DFT results

Q: What does DFT (PBE) give for InAlPSb [R3m, no. 160]?
A: The electronic DOS in a window of about ±0.2 eV centered on the Fermi energy is 0.417 states/eV per atom.